First-principles data

ordered In0.25Ga0.75Sb in P3m1, no. 156, (0001) in-plane biaxial strain of +3%, no out-of-plane cell relaxation / DFT (PBE) / theoretical Eg: 0.00 eV; vs experiment: unstrained In0.25Ga0.75Sb (alloy, F-43m): band gap 0.5 eV (polycrystal, 300 K, electrical and optical)
Fe4CoNi in Pm, no. 6, under +2.25% shear between [100] and [010] / vdW-DF-C09 / theoretical Eg: 0.00 eV
GaAlS3 in Cc, no. 9, -0.75% isotropic strain within the (001) plane / GLLB-SC / theoretical Eg: 4.07 eV
BaSrAl7Ge in P4mm, no. 99, +3% isotropic strain within the (001) plane / DFT (PBE) / theoretical Eg: 0.00 eV